DFT results

Within r2SCAN+rVV10, hexagonal KAlSi (P6₃/mmc) is found to have a V_zz(Al) of 5.31 10²¹ V/m², a field-gradient asymmetry (V_xx − V_yy)/V_zz at the Al nucleus of 0.00, a ²⁷Al NQR frequency (±3/2 ↔ ±5/2) of 5.65 MHz and a NQCC of ²⁷Al of 18.82 MHz.
Within r2SCAN+rVV10, hexagonal NaAu₂Al (P6₃/mmc) is found to have a V_zz(Al) of 3.45 10²¹ V/m², a field-gradient asymmetry (V_xx − V_yy)/V_zz at the Al nucleus of 0.00 and a ²⁷Al NQR frequency (±3/2 ↔ ±5/2) of 3.67 MHz.